{"compound": "Mg4InBi", "space_group": "P4/mmm", "method": "r2SCAN", "CIELAB lightness L*": 80, "CIE a*": -2, "b* (CIELAB color)": -4, "CIE 1976 a,b chroma": 4}